Crystal, Symmetry, System, Method, Remark, Result
Ti9ZnIn2, P4/mmm, "neutral Ti vacancy (site 2 of 4), 24-atom cell, from the pure elements", hybrid DFT (HSE06), doubtful: it includes the strain energy of another functional's geometry, E_form 1.89 eV
SrGe2P2, No. 166, "P-site C, 1-in-14 replacement", rVV10, -, N(E) within ~0.4 eV of EF 0.123 states/eV per atom
CaMgZn2Al, No. 119, "neutral missing Al atom, simulation box of 25 atoms", HISS, -, N(E) within ~0.4 eV of EF 0.401 states/eV per atom
Ti2AgAl3, C2/m, "Au substituting for Ag, 1 in 6", hybrid DFT (HSE06), -, substitution energy E_sub -0.89 eV
K2LiGaAs2(110) surface, No. 64, film 14.4 angstroms in thickness, hybrid DFT (HSE06), -, calculated band gap Eg 1.53 eV
K2Li3Br5(010) surface, No. 12, film 8.4 angstroms in thickness, SCAN+rVV10, doubtful: it includes the strain energy of another functional's geometry, γ_surf 0.29 J/m²
FeCoNiAl, No. 216, "Co-site Ru, 1-in-8 replacement", DFT (r2SCAN), -, substitution energy E_sub -0.01 eV
post-perovskite MnGeO3, -, "neutral missing Mn atom, simulation box of 30 atoms", DFT (r2SCAN), not the ground state, average outward movement of the atoms coordinating the defect site 0.043 Å; maximum displacement of a host atom from its unrelaxed position 0.220 Å
Zn3Se2Te, No. 156, "neutral Cu interstitial defect, pure-element reservoirs, 24-atom supercell", TM, doubtful: it includes the strain energy of another functional's geometry, E_form 2.20 eV
Zr2NbSi2, P4/mbm, "W substituting for Nb, 1 in 6", DFT (r2SCAN), -, unit-cell edge length a 6.850 Å; cell parameter along the c axis 3.756 Å; average nearest-neighbor distance at the 4-coordinate dopant site 2.689 Å; relative change in volume per atom -0.705 %
Zr4CN3(11-20) surface, No. 164, film 8.0 angstroms in thickness, HSE12, -, workfunction 3.62 eV
CsRbTeSe, P3m1, "neutral Se-on-Te antisite, 36-atom cell", DFT (PBEsol), -, average outward movement of the atoms coordinating the defect site -0.063 Å; maximum displacement of a host atom from its unrelaxed position 0.123 Å
PdAl5, I4/mcm, "Ni substituting for Pd, 1 in 8", HISS, -, N(E) within ~0.4 eV of EF 0.206 states/eV per atom
KHS, No. 63, "S-site P, 1-in-8 replacement", BEEF-vdW, -, total magnetic moment per cell 1.001 Bohr magnetons; maximum local spin moment 0.362 Bohr magnetons
Co4InO8(001) surface, No. 216, film 4.1 angstroms in thickness, hybrid DFT (HSE06), "doubtful: differences from other cells or methods may come from unequal k-meshes, smearings or other settings", maximum local spin moment 1.476 Bohr magnetons
orthorhombic Cu2GeSe3, Imm2, -, DFT (PBEsol), -, N(E) within ~0.4 eV of EF 0.198 states/eV per atom